[RPBE on rescaled r2SCAN geometries] Ti (P6₃/mmc), S at a vacancy trap site, nearest neighbors of S: 10 Ti (remark: not checked against measurements): vacancy trapping energy of interstitial sulfur neglecting zero-point energy (positive when trapping is favorable) = 1.22 eV, trapping energy of interstitial sulfur at the vacancy (positive if trapping is favourable, including r2SCAN zero-point energy) = 1.25 eV
[PBEsol on rescaled RPBE geometries] Co (P6₃/mmc), S at a vacancy trap site, FM order, CN(S–Co) = 12 (remark: not checked against measurements): vacancy trapping energy of interstitial sulfur neglecting zero-point energy (positive when trapping is favorable) = 4.22 eV, vacancy trapping energy of interstitial sulfur (ZPE from RPBE, positive if trapping is favorable) = 4.28 eV
[r2SCAN+rVV10 on rescaled r2SCAN geometries] RuO₂ (P4₂/mnm), V_O–S complex, S coordinated by 3 Ru and 1 O (remark: not checked against measurements; run without spin, though r2SCAN would give the crystal moments): vacancy trapping energy of interstitial sulfur neglecting zero-point energy (positive when trapping is favorable) = 4.61 eV, trapping energy of interstitial sulfur at the vacancy (positive if trapping is favourable, including r2SCAN zero-point energy) = 4.65 eV
[r2SCAN] Ti5Si3 (P63/mcm), S trapped at a vacancy of Si, S next to 9 Ti and 2 Si (remark: not checked against measurements): vacancy trapping energy of interstitial sulfur neglecting zero-point energy (positive when trapping is favorable) = 1.80 eV, E_b of interstitial S to the vacancy (with ZPE, E_b > 0 for attraction) = 1.81 eV